Simulation summary

HISS gives La2ScInN (P4/mmm) an average DOS within approximately ±0.4 eV of the Fermi level of 0.589 states/eV per atom and a max. Γ phonon freq. (computed cell) of 542.1 cm^-1.
r2SCAN+SOC predicts that TiHf5S6 (No. 189) (+2% biaxial strain in the (0001) plane, other dimensions held) has an average DOS within approximately ±0.4 eV of the Fermi level of 0.139 states/eV per atom, a strain energy of 13.95 meV per atom and a ⟨σ_∥⟩ (tension positive) of 6.396 GPa.
r2SCAN+D3(BJ) gives TiSe (Pm-3m) an average DOS within approximately ±0.4 eV of the Fermi level of 0.527 states/eV per atom.
PBEsol predicts that La2YLuPSbBi2 (No. 6) has an average DOS within approximately ±0.4 eV of the Fermi level of 0.236 states/eV per atom, a modulus of rigidity (Hill average) of 34.42 GPa, a Young's modulus (Voigt–Reuss–Hill average) of 87.30 GPa, a max. Γ phonon freq. (computed cell) of 230.4 cm^-1, an alloy formation enthalpy from the P2/m parent compounds La2Y2PSbBi2 and La2Lu2PSbBi2 of -1.157 meV per atom and a ν (Hill average) of 0.268.
HSE06 predicts that BaSr3Al8 (P3m1) (on the lattice of BaCa3Al8) has an average DOS within approximately ±0.4 eV of the Fermi level of 0.395 states/eV per atom.
BLYP predicts that ZrYSb2 (No. 12) has an average DOS within approximately ±0.4 eV of the Fermi level of 0.518 states/eV per atom.
PBEsol predicts that CrV3B8 (No. 191) has an average DOS within approximately ±0.4 eV of the Fermi level of 0.428 states/eV per atom, an electron spin polarization in an energy window around E_F of 6.65 %, a modulus of rigidity (Hill average) of 236.0 GPa, a Young's modulus (Voigt–Reuss–Hill average) of 556.7 GPa, an elastic stiffness c11 of 695.4 GPa and an elastic stiffness c12 of 134.1 GPa.
AM05 gives FePt2Ni (No. 123) an average DOS within approximately ±0.4 eV of the Fermi level of 1.004 states/eV per atom, an electron spin polarization in an energy window around E_F of -52.86 % and a largest local magnetic moment (spin contribution) of 3.147 μ_B.
PBEsol gives HgAl2SnBr4 (C2/m) an average DOS within approximately ±0.4 eV of the Fermi level of 0.182 states/eV per atom.
r2SCAN+SOC gives Zn2CuPd (No. 59) an average DOS within approximately ±0.4 eV of the Fermi level of 0.298 states/eV per atom.
HSE06 predicts that Sn2AuNi2Pd (No. 65) has an average DOS within approximately ±0.4 eV of the Fermi level of 0.335 states/eV per atom.
PBEsol predicts that La4Ru4Si3Ge (I4mm) (at 0.5 GPa) has an average DOS within approximately ±0.4 eV of the Fermi level of 0.694 states/eV per atom.
PBEsol gives TiGeTe4 (No. 18) an average DOS within approximately ±0.4 eV of the Fermi level of 0.556 states/eV per atom and a max. Γ phonon freq. (computed cell) of 255.1 cm^-1.
r2SCAN+SOC predicts that Nb4CN3 (No. 42) has an average DOS within approximately ±0.4 eV of the Fermi level of 0.360 states/eV per atom and an alloy formation enthalpy from the P-6m2 parent compounds NbN and NbC of -28.51 meV per atom.
rMS-RPBEl predicts that MnFe3Al2 (Cmmm) has an average DOS within approximately ±0.4 eV of the Fermi level of 0.984 states/eV per atom, an electron spin polarization in an energy window around E_F of 50.71 % and a largest local magnetic moment (spin contribution) of 2.541 μ_B.
HSE06 predicts that BiPb2Au2Sb (No. 115) (remark: doubtful) has an average DOS within approximately ±0.4 eV of the Fermi level of 0.259 states/eV per atom.
r2SCAN+SOC predicts that Sn3Mo4Sc4Ge (No. 107) has an average DOS within approximately ±0.4 eV of the Fermi level of 0.714 states/eV per atom.
LDA gives Pd5Cd (P2/m) an average DOS within approximately ±0.4 eV of the Fermi level of 1.087 states/eV per atom.
AM05 predicts that Pt2CuAl (P4/mbm) (on the lattice of Pt2PdAl) has an average DOS within approximately ±0.4 eV of the Fermi level of 0.391 states/eV per atom.
r2SCAN+rVV10 predicts that Cr2MnMo3V6 (No. 65) has an average DOS within approximately ±0.4 eV of the Fermi level of 0.751 states/eV per atom.
r2SCAN gives Ga3AlAg4Sc4 (No. 44) an average DOS within approximately ±0.4 eV of the Fermi level of 0.607 states/eV per atom and a max. Γ phonon freq. (computed cell) of 309.4 cm^-1.
WC gives PdCoSi (No. 129) an average DOS within approximately ±0.4 eV of the Fermi level of 0.848 states/eV per atom.
PBEsol predicts that Ni2MgAs2 (No. 69) has an average DOS within approximately ±0.4 eV of the Fermi level of 0.464 states/eV per atom and a max. Γ phonon freq. (computed cell) of 289.8 cm^-1.
HSE06 predicts that Nb3Ta4 (No. 191) (remark: doubtful: the k-mesh, or the interpolation on it, may be too coarse) has an average DOS within approximately ±0.4 eV of the Fermi level of 0.704 states/eV per atom.